Task: estimate the r²SCAN+rVV10 result for the band of the Al-C stretch of CH3 bonded to Al (mixed with the skeletal bend at Al bonded to C and three O; rock of CH3 bonded to Al; one mode per cell) at the reacting site before the step O-AlMe(OiPr)* + H2O → O-Al(OH)(OiPr)* + CH4 (earlier: AlMe2(OiPr) monomer binds at O-H and loses Me as CH4) on amorphous InGaZnO4 surface carrying 6.9 × 10¹⁴ OH/cm² (1.2 nm² supercell) (remark: one small patch, and a learned potential made the glass).
Answer: average length of the stretching bonds 1.944 Å, axial component of the bond's Cartesian interatomic force constant 12.8 eV/Å² and weight of the assigned motion in the band 38 %

Task: estimate the DFT (PBEsol) result for the band of the Hf-Cl stretch of Cl bonded to Hf (the higher in wavenumber of 2 such; one mode per cell) at the reacting site after the step O-HfCl3* + MeOH → O-HfCl2(OMe)* + HCl (earlier: HfCl4 binds at O-H and loses Cl as HCl) on (101) surface of α-cristobalite SiO2 with 4.9 Q³ silanols/nm² (1.6 nm² supercell) (remark: the product may have lower forms).
Answer: average length of the stretching bonds 2.334 Å